Task: estimate the DFT (r2SCAN) result for PdPtBi2Sb2 (P21).
Answer: E_f -0.32 eV/atom

Task: estimate the r2SCAN+rVV10 result for BaCaCuH₅ (Ama2, No. 40).
Answer: E_f -0.50 eV/atom

Q: What does r2SCAN+rVV10 give for CaPb₂O₃ (Pnma, No. 62)?
A: The E_f is -1.89 eV/atom.

Task: estimate the hybrid DFT (HSE06) result for CsNb3O8 (C2/m).
Answer: E_f -2.70 eV/atom